| Formula | Symmetry | System | Method | Remark | Result |
|---|---|---|---|---|---|
| unsupported 5-cation-layer ZrO$_{2}$ (111) slab cleaved from the cubic Fm-3m phase | - | with 2 × (O replaced by NH) on each face per 45 Å² cell | one-shot HSE06 on r2SCAN+rVV10 orbitals and geometries | not checked against measurements; the film left that phase as it relaxed, and what it became depends on the search; sensitive to the arrangement of H; the k-mesh can miss a band edge | ionisation energy (mean of both faces) 6.11 eV; electron affinity (mean of both faces) 1.57 eV; theoretical band gap (counting any surface states) 4.54 eV |
| W-doped Σ17(530)[001] symmetric tilt grain boundary in bcc Mo | - | substituting for Mo, 1.15 solute atoms per nm² | LAK + Landauer transport | the same calculation in r2SCAN missed its lab check on pure metals' clean boundaries; the solute hardly binds there; the solute's site lies off the boundary plane; may not be converged | specific resistance added to the clean boundary's 0.009 fΩ m²; specific resistance 0.946 fΩ m²; mean electron reflection probability 52.2 %; Landauer conductance per area 0.5517 ×10¹⁵ S/m² |
| exchange reaction VCl$_{4}$(g) + Al(N(CH$_{3}$)$_{2}$)3(g) → V(N(CH$_{3}$)$_{2}$)Cl$_{3}$(g) + Al(N(CH$_{3}$)$_{2}$)2Cl(g) | - | - | ωB97X-D3(BJ) | - | V-Cl distance (reacting bond in the first reactant) 2.12 Å; V-Cl Mayer bond order (reacting bond in the first reactant) 1.20; Hirshfeld charge on the V in the first reactant 0.34 e; Al-N distance (reacting bond in the second reactant) 1.78 Å; Al-N Mayer bond order (reacting bond in the second reactant) 1.11; Hirshfeld charge on the Al in the second reactant 0.58 e |
| fluorosilicate glass (SiOF) with 7 atomic percent fluorine (model composition Si$_{36}$F$_{8}$O$_{68}$) | - | reaction Si-O + H2S → Si-SH + H-O of one molecule with one Si-O bond, at one 1.62 Å bond picked as typical, with the attacked Si bonded to 4 O, and the leaving O to 2 Si at an angle of 142° to the bond | r2SCAN+rVV10 | not checked against measurements; the glass is a bond-switching model | energy of the molecule beside the bond before it reacts (relative to the free gas and the empty glass) -0.49 eV |
| amorphous In-Ga oxide (In:Ga = 1:1) | - | Ga atom (bonded to 4 O; 3.67 Å from the defect) at interstitial H (charge +1; as a hydroxyl; nearest metals Ga at 2.3 Å, Ga at 2.5 Å, In at 2.7 Å, In at 2.8 Å and Ga at 3.3 Å) | HSE06 on r2SCAN geometries | such values missed their lab check; a learned potential made the glass; includes a lasting rearrangement of the glass | quadrupole coupling C_Q of ⁷¹Ga 21.7 MHz |
| Ir(111)-(2×2) with 0.25 ML of O in fcc sites | - | surface Ir atom (bonded to 9 Ir, and to C and Co of the adsorbate; 1.1 Å below the adsorbate-free surface's top heavy atom) beside reacted Co(CO)3(NO) (split into C2CoNO3 (on Ir) and CO (on Ir and O)), coverage 0.98 per nm² | r2SCAN ΔSCF on r2SCAN+rVV10 geometries | its lab check passed, but had no case like this; other products may be lower | core-level Ir 4f7/2 binding energy (from the Fermi level, calibrated to one measured line) 60.65 eV; core-level Ir 4f7/2 binding-energy shift (relative to the substrate's own line) -0.16 eV; initial-state part of the Ir 4f7/2 shift (relative to the substrate's own line) -0.33 eV; final-state (screening) part of the Ir 4f7/2 shift (relative to the substrate's own line) 0.17 eV |
| amorphous ternary oxide containing indium and zinc in a mole ratio of 1 to 3 | - | In atom (bonded to 6 O at 2.13 to 2.44 Å), defect-free, quenched sample 6 | r2SCAN with semicore states | such values missed their lab check, which had only other elements; a learned potential made the glass | quadrupole coupling C_Q of ¹¹⁵In 299 MHz |
| beta-gallium sesquioxide | C2/m | Os$_{\mathrm{Ga}}$ defect, charge +2, spin 3/2, on the Ga site with 6 O at a mean 2.00 Å, about Cs symmetry, nucleus: Ga with 6 O at 1.90 to 2.19 Å, 3.14 Å from the atom with the most spin, mean of 2 alike | DD-PBE0 on HSE06 geometries | the sign means little, as η is near 1 | quadrupole coupling eQVzz/h of ⁶⁹Ga -15.0 MHz |
| Si(001) with an overlayer of HfO$_{2}$ | - | O atom (bonded to 2 Hf at 1.94 to 1.96 Å with an angle of 136°; 2.5 Å from the defect's centre; 7.0 Å into the amorphous HfO2 from the other interface) at an O vacancy (charge +2; 6.6 Å into the amorphous HfO2 from the interface) in a stack | PBEsol ΔSCF on HSE06 geometries | atoms' shifts narrowly missed their lab check; one small model of the interface | core-level O 1s binding-energy shift (relative to the same atom without the defect) 0.20 eV; initial-state part of the O 1s shift (relative to the same atom without the defect) 0.23 eV; final-state (screening) part of the O 1s shift (relative to the same atom without the defect) -0.03 eV |
| hydroxylated monoclinic HfO2(-111), with 2.3 terminal OH and 2.3 bridging OH per nm² | - | band of the bend of OH bonded to two Hf (the lower in wavenumber of 2 such; one mode per cell) at the reacting site before the step O-H* + Ru(EtCp)(dmpd) → O-Ru(EtCp)* + Hdmpd (dmpd = 2,4-dimethylpentadienyl), 1.3 nm² cell | PBEsol | such values missed their lab check in r2SCAN+rVV10 | harmonic wavenumber 1022 cm-1 |
| reaction Hf(NH2)CpCl3* → HfCp(NH)Cl3* + H* on Hf/N-terminated HfN(100) | - | - | harmonic transition-state theory on optB88-vdW//rev-vdW-DF2 | the same calculation in rev-vdW-DF2 missed its lab check on barriers | log10 of the forward rate constant in s⁻¹ (200 °C) 2.4; log10 of the forward rate constant in s⁻¹ (300 °C) 4.1; log10 of the forward rate constant in s⁻¹ (400 °C) 5.4; log10 of the backward rate constant in s⁻¹ (300 °C, per site at unit coverages) -4.5 |
| Al$_{2}$O$_{3}$/GaN(0001) with Al_Ga near the interface | - | 6.1 Å into the GaN from interface 1, the Ga face, (0001), of GaN against Al2O3, at a site bonded to 4 N, Fermi level at the VBM of GaN, against fcc Al and α-Ga | r2SCAN | one site in one model; not checked against measurements | formation energy (charge 0) -1.92 eV |
| fluorine transfer from adsorbed SiF$_{2}$N(CH$_{3}$)$_{2}$ to the Si-terminated HfSi(210) surface (b < c < a setting) to form adsorbed SiFN(CH$_{3}$)$_{2}$ | - | - | optB88-vdW//rev-vdW-DF2 | not checked against measurements | reaction energy (each species adsorbed separately) -0.19 eV |
| amorphous indium gallium zinc oxide with an atomic ratio of In:Ga:Zn = 3:1:1 | - | O atom (bonded to 4 In; 3.00 Å from the defect) at an O vacancy (charge +2; the missing O was bonded to 4 In; nearest metals In at 2.2 Å, In at 2.4 Å, In at 2.5 Å, In at 2.8 Å and Zn at 3.3 Å) | HSE06 on r2SCAN geometries | such values missed their lab check; a learned potential made the glass; includes a lasting rearrangement of the glass; the sign means little, as η is near 1 | quadrupole coupling C_Q of ¹⁷O -2.68 MHz |
| gas-phase proton-transfer reaction WOClI$_{3}$ + HI → WOI$_{4}$ + HCl | - | - | transition-state theory with Eckart tunneling on ωB97M-V//ωB97X-D3(BJ) | this method missed its lab check on rates | log10 of the rate constant in cm³ molecule⁻¹ s⁻¹ (100 °C, high-pressure limit) -21.5; log10 of the rate constant in cm³ molecule⁻¹ s⁻¹ (200 °C, high-pressure limit) -19.9; log10 of the rate constant in cm³ molecule⁻¹ s⁻¹ (300 °C, high-pressure limit) -18.9; log10 of the rate constant in cm³ molecule⁻¹ s⁻¹ (400 °C, high-pressure limit) -18.2 |
| step SiBr$_{3}$CH$_{3}$* → SiBr$_{3}$* + CH$_{3}$* on the tetragonal polymorph of MoSi$_{2}$, (110) facet, Mo/Si-terminated | - | - | rev-vdW-DF2 | this method missed its lab check | activation barrier from the adsorbed reactant 1.69 eV; energy of the transition state relative to the gas-phase reactant -0.60 eV |